Calculated properties

## kesterite ZnCu2GeTe4
hybrid DFT (HSE06) results
calculated bandgap: 0.55 eV

## lanthanum silver oxysulfide (LaAgOS) in #129
hybrid DFT (HSE06) results
calculated bandgap: 2.38 eV

## OsLa4BrCl3 in #2
HSEsol results
calculated bandgap: 0.86 eV

## Pb3Na2 in #213, no spin
DFT (r2SCAN) results
calculated bandgap: 0.00 eV

## LuSCl in #131
hybrid DFT (HSE06) results
calculated bandgap: 3.25 eV

## Mn2SiO6 in #136
hybrid DFT (HSE06) results
calculated bandgap: 2.13 eV

## CuTeSeCl in P21/c
hybrid DFT (HSE06) results
calculated bandgap: 1.75 eV

## GaLi3B2O6 in #122
DD-r2SCANH with spin-orbit coupling results
calculated bandgap: 9.14 eV